{"formula": "bare Co(0001)", "case": "surface Co atom (bonded to 9 Co, and to C of the adsorbate; level with the adsorbate-free surface's top heavy atom) beside reacted thiophene (rearranged), coverage 1.19 per nm²", "xc": "RPBE ΔSCF on r²SCAN+rVV10 geometries", "remark": "its lab check passed, but had no case like this; other products may be lower; about the mean of a spin-split line", "core-level Co 2p3/2 binding-energy shift (relative to the substrate's own line) [eV]": -0.03}
{"formula": "bare CoSi2(111), ending in a Si-Co-Si trilayer", "case": "surface Co atom (bonded to 7 Si, and to S of the adsorbate; 0.6 Å below the adsorbate-free surface's top heavy atom) beside intact adsorbed SO2, coverage 0.91 per nm²", "xc": "r²SCAN ΔSCF on r²SCAN+rVV10 geometries", "remark": "its lab check passed, but had no case like this", "core-level Co 2p3/2 binding-energy shift (relative to the substrate's own line) [eV]": 0.15, "initial-state part of the Co 2p3/2 shift (relative to the substrate's own line) [eV]": 0.20, "final-state (screening) part of the Co 2p3/2 shift (relative to the substrate's own line) [eV]": -0.05}